DFT results

Task: estimate the r2SCAN result for CoGaB in I4/mmm.
Answer: magnetic moment 0.0 μ_B/atom

Task: estimate the r2SCAN result for Ba3MgMn6Cu2As6Te2 in Imm2.
Answer: formation energy -0.8 eV/atom

Q: What does r2SCAN give for CaCu6O8 in Fm-3m?
A: The bulk modulus K is 141 GPa.

Task: estimate the r2SCAN+U result for Cu4FeTiO6 in P1.
Answer: calculated band-gap energy 1.3 eV

Task: estimate the r2SCAN result for AlGe in P4/mmm.
Answer: magnetic moment 0.0 μ_B/atom

Q: What does r2SCAN give for Mn6FeIr4Ga in I-4m2?
A: The highest magnetic moment on any atom is 3.72 Bohr magnetons, the μ0M is 0.27 T, the magnitude of the spin polarization at the Fermi level is 21 % and the magnetic energy difference ΔE = E_other − EFM (lowest-energy other order) is -415 meV per magnetic atom.

Q: What does r2SCAN give for Ag4CdFe2HfO8 in C2/m?
A: The calculated band-gap energy is 1.1 eV.

Task: estimate the r2SCAN result for Mn3Zn in Cmcm.
Answer: bulk modulus K 82 GPa

Task: estimate the a learned potential, quasi-harmonic to first order, on a structure that the potential relaxed and DFT didn't result for orthorhombic yttrium monoaluminate.
Answer: average linear thermal expansion coefficient at 300 K (machine-learning potential) 6.5 ppm/K, average linear CTE (300–1000 K, MLIP) 8.3 ppm/K, thermodynamic Grüneisen parameter at 300 K computed with a machine-learned interatomic potential 1.39, MLIP-predicted isochoric thermal pressure coefficient at 300 K 4.07 MPa/K, axial thermal expansivity along a at T = 300 K using a machine-learned force field 2.7 ppm/K and linear thermal expansion coefficient along the b axis at 300 K from a machine-learned potential 8.0 ppm/K
In experiments on YAlO3 (Pnma), the linear thermal expansion coefficient is 9 10⁻⁶/K (perovskite, single crystal).

Q: What does r2SCAN give for the (110) surface of Bi2ZnO6 in P42/mnm?
A: The γ_surf is 0.9 J m-2.

Q: What does PBEsol give for BaNiSi2O6 in I4/mmm?
A: The bulk modulus K is 86 GPa.

Q: What does r2SCAN give for PdRuMoO6 in P-1?
A: The mass density is 6.57 g/cc, the energy relative to the most stable decomposition products is 79 meV/atom, the cohesive energy is 5.04 eV/atom and the total DOS at the Fermi energy is 0.20 per eV per atom.

Q: What does r2SCAN give for CsPdF4 in C2/c?
A: The decomposition energy per F2 released is 3.93 eV per molecule and the mass loss as F2 in the first decomposition step is 2.0 %.

Task: estimate the HSE06 result for ZnGaAlSe4 in I-4.
Answer: calculated Eg (direct) 2.80 eV

Q: What does r2SCAN+U give for CuAl2O4 (copper(II) aluminate) in P42/mcm?
A: The calculated Eg (direct) is 2.34 eV.

Task: estimate the r2SCAN+rVV10 result for Ti3CSb in Pnma.
Answer: magnetic moment 0.0 μ_B/atom